* amorphous ZrB2 with one Zr atom replaced by Pd, averaged over sites: r2SCAN (remark: not checked against measurements; a learned potential made the glass; some hops differ from the host atom's; sites were chosen for an easy hop of the host's atom) E_bind to an adjacent Zr vacancy (> 0 for attraction) 0.26 eV